Computed values

ordered WS₁.₅Se₀.₅ (P3m1), +1% uniaxial strain along [11-20] by PBE -> hole mass (harmonic mean over directions) 0.652 m_e
CuPt-ordered GaAlAs2 (R3m) by LDA (remark: doubtful: it includes the strain energy of another functional's geometry) -> energy of formation -0.39 eV/atom
TaNbN (P3m1) by r2SCAN -> density of states within about 0.2 eV of the Fermi level 0.404 states/eV per atom, mean Fermi velocity 6.234 10⁵ m/s
K₂PtC₂ (P-3m1) by PBEsol -> volume 23.1 Å³/atom
wurtzite SiGe (P63mc) by MACE-MPA-0 (machine-learned potential) -> shear modulus (Hill average) 46.43 GPa, Young's modulus (Hill average) 116.0 GPa, energy relative to the P-3m1 structure 3.15 meV/atom, Poisson's ratio (Hill average) 0.249, Vickers hardness (empirical estimate) 7.012 GPa, longitudinal speed of sound in a polycrystal 6.032 km/s
ordered CdCl₁.₅Br₀.₅ (P-6m2) by PBE -> mean electron mass 0.24 m_e
WNb₃S₇Se (P3m1), +0.5% biaxial strain in the (0001) plane by revTPSS (remark: doubtful) -> density of states within about 0.4 eV of the Fermi level 0.526 states/eV per atom
Co₃Cu (C2/m) by PBEsol -> calculated band gap 0.00 eV